DFT-HSE06 predicts that monoclinic AgAs₃O₈ (C2/m, #12) has a calculated band-gap energy of 2.3 eV.